Computed values

HSE06 gives carbon-site yttrium (Y$_{\mathrm{C}}$) in 4H-silicon carbide (P6$_{3}$mc) (4H polytype, Y displaced from the quasi-cubic C site into a vacancy-interstitial-like configuration, q = +3) (remark: from a small supercell, whose images affect the defect strongly) an Y···Si contact distance for the 3rd to 4th closest of the Si atoms adjacent to Y or to its site before relaxation of 2.74 angstrom and an Y–Si bond-stretching force constant (3rd to 4th closest Si atoms among the neighbours of Y and of its original site) of 6.3 eV/Å².